* InGaZnO4 with an amorphous structure, Ga atom (with a share of the trapped electrons; neighbours O at 1.87, 1.93, 1.97 and 2.28 Å; nearest metal Ga at 2.51 Å; 1.59 Å from the defect) at an O vacancy (charge 0; the missing O was bonded to 1 In and 2 Ga; nearest metals Ga at 1.6 Å, Ga at 1.8 Å, In at 2.3 Å, Zn at 2.9 Å and Zn at 3.0 Å): LAK ΔSCF on r2SCAN geometries (remark: not checked against measurements; a learned potential made the glass) Ga 2p XPS binding energy shift vs. the mean over Ga atoms in the defect-free film -0.40 eV